Simulation summary

Crystal; Symmetry; Case; Method; Remark; Calculated energy gap [eV]
Sc₆BiSe₃; P2₁/m; (100) surface plane, 10.0 Å slab; HSE; -; 0.00
CsVI₃; P6₃/mmc; (101̄0) surface plane, 6.9 Å slab; HSE12; not the ground state; 4.22
Ni₂AlP; P2₁/c; -; HSE; -; 0.00
calcium nitride hydride; R3̄m; -; HSE; -; 2.99
La5YAg4; P4/mmm; (110) surface, 10.6 Å film; HSE; -; 0.00
Zr2Pt2GaSb; I-42d; -; HSEsol; -; 1.39
ScNi₂Sb; P6₃/mmc; (101̄0) surface plane, 7.2 Å slab; PBEsol+DMFT; -; 0.00
Sr₂Ca₂Mg; I4/mmm; (100) surface plane, 4.2 Å slab; r²SCAN; -; 0.00
Ru3PtAl4; R-3m; (11-20) surface, 4.2 Å film; HSE; -; 0.00
ordered In₀.₅Al₀.₅Sb₀.₅As₀.₅; P3m1; (112̄0) surface plane, 13.0 Å slab; GGA-PBEsol; -; 0.78
Pt₄CuSn; C2/m; -; HSE; -; 0.00
Fr2Se; -; (110) film, about 15 Å thick, with K for the outermost Fr; HSE; -; 1.99